Computed values

Within DFT (r2SCAN), NiTiGe half-Heusler is found to have a mean electron mass of 0.94 m_e.